## pyrochlore In2Ru2O7
r²SCAN results
remark: has imaginary modes; may be too low, without LO-TO splitting
ω_max: 759 1/cm

## SrCaCuO3 in C2/m, at a temperature of 600 K
r²SCAN results
lattice thermal conductivity along the a axis within a single 100 nm grain: 2.7 W/(m·K)
b-axis lattice thermal conductivity of a single 100 nm grain: 3.4 W/(m·K)
intragrain lattice thermal conductivity along c for a grain size of 100 nm: 2.2 W/(m·K)